DFT results

α-cristobalite SiO2(101) with 4.9 single silanols per nm², C atom (in C13H17Hf; bonded to 3 H and Hf) of the adsorbed product of the step O-H* + Hf(MeCp)2Me(OMe) → O-Hf(MeCp)2Me* + MeOH, coverage 0.61 per nm² by r2SCAN on r2SCAN+rVV10 geometries (remark: the product may have lower forms) => ground-state partial charge on C from Bader analysis -0.44 e, Q_Bader of C (final state, incl. core-hole charge) -1.22 e, gain in QTAIM electron population of the adsorbate due to the core hole (exaggerates the charge transfer) 0.09